First-principles data

a-Al2O3 with a surface OH coverage of 7.2 per nm², reaction O-H* + HBpin → O-B(pin)* + H2 (HBpin = pinacolborane), supercell area of 1.11 nm² by optB88-vdW//r2SCAN+rVV10 (remark: r2SCAN+rVV10 missed its lab check on barriers; a higher saddle may lie on the way; one patch of a glass that a learned potential made; other bonds change too; the slab has a lower form) → apparent activation energy relative to the separated reactants -0.47 eV
NiAl(110) (clean surface), surface Ni atom (bonded to 6 Al and 4 Ni, and to Mo of the adsorbate; 0.2 Å below the adsorbate-free surface's top heavy atom) beside reacted MoOCl4 (split into Cl3MoO (on Al and Ni) and Cl (on Al and Ni)), 1.08 nm⁻² coverage by PBEsol ΔSCF on r2SCAN+rVV10 geometries (remark: its lab check passed, but had no case like this; other products may be lower) → Ni 2p3/2 binding energy (referenced to the Fermi level, calibrated to one measured line) 853.30 eV, ΔBE(Ni 2p3/2) vs. the substrate peak 0.43 eV
Sc-doped rocksalt AlN with 41.7% of the cation sites substituted, stress-free, Al28Sc20N48 SQS supercell, one configuration by r2SCAN+rVV10 (remark: this method missed its lab check) → relative energy (wurtzite phase = 0) 81.0 meV per formula unit
substitutional S at a lattice site 2.2 Å below the stepped Rh(211) surface, S shifts off the site during geometry optimization by rev-vdW-DF2 (remark: metastable, as the impurity lies over 1 eV lower away from the site) → height of S relative to the top atomic plane of the clean surface -1.44 angstrom, S displacement from the ideal lattice site 0.88 angstrom, closest sulfur–rhodium contact distance 2.21 angstrom, net Bader charge of S -0.18 e, max. host atom displacement 0.20 angstrom
wurtzite aluminum nitride (P63mc, #186), carbon substituting for aluminum (C_Al), neutral, off-center C, 1 unpaired electron, defect concentration 1×10²⁰ cm⁻³ by PBEsol (partly with r2SCAN force constants) + T-matrix and Boltzmann transport (remark: the same calculation in r2SCAN missed its lab check; leaves out scattering by the defect's spin or reorientation) → κL (⊥ c, 300 K) 179 W m⁻¹ K⁻¹, lattice thermal conductivity along the c axis at 300 K 168 W m⁻¹ K⁻¹
initially bare Cu(110), after adsorbing 1.4 I per nm², 0.72 nm² cell by r2SCAN+rVV10 (remark: from a provisional projection) → mean I-Cu ICOHP for added I bonded to 4 Cu -0.82 eV, mean BO(I–Cu) by ICOBI, added I bonded to 4 Cu 0.14
gas-phase dissociative ionization e⁻ + SiMe2Br → SiMe2⁺ + Br + 2 e⁻ by B2GP-PLYP-D3(BJ)//ωB97X-D3(BJ) (remark: not checked against measurements) → thermochemical onset at 0 K 10.78 eV
bare θ-TaN(0001), ending in Ta, surface Ta atom (bonded to 3 N; level with the surface's top heavy atom; one of 12 alike) by r2SCAN+rVV10 → d(Ta–N) 2.24 angstrom
α-cristobalite SiO2(101) with a single-silanol density of 4.9 nm⁻², band of the Si-O stretch of OH bonded to Hf and Si (mixed with the motion of the slab's own bonds; one mode per cell) at the reacting site after the step Hf-O-H* + HfCl4 → Hf-O-HfCl3* + HCl (earlier: HfCl4 binds at O-H and loses Cl as HCl, then H2O replaces the grafted group's Cl with OH, releasing HCl (three times)), simulation cell of 1.6 nm² by rev-vdW-DF2 (remark: such values missed their lab check in r2SCAN+rVV10; the product may have lower forms; less sure, as it couples to atoms that were held) → ω_harm 788 cm^-1
IrSi (iridium monosilicide) (Pnma, #62), diffusion of interstitial carbon by r²SCAN (remark: not checked against measurements) → classical energy barrier to three-dimensional migration (no ZPE) 1.61 eV, zero-point-corrected energy barrier to three-dimensional migration 1.57 eV
gaseous IrBr4, name: iridium tetrabromide by r2SCAN-D4//ωB97X-D3(BJ) (remark: not checked against measurements) → VDE of the anion 4.07 eV
O-precovered Ru(0001) (0.25 ML, hcp sites, 2×2), C atom (in C3H7ClSi; bonded to 3 H and C) of reacted Si(nPr)Cl3 (split into C3H7ClSi (on O and Ru) and 2 × Cl (on Ru)), 0.99 nm⁻² coverage by RPBE ΔSCF on r2SCAN+rVV10 geometries (remark: its lab check passed, but had no case like this; other products may be lower; the hole is probably overscreened in this small cell; a charge-transfer final state, so the main line may lie higher) → C 1s binding energy (referenced to the Fermi level, calibrated to one measured line) 284.83 eV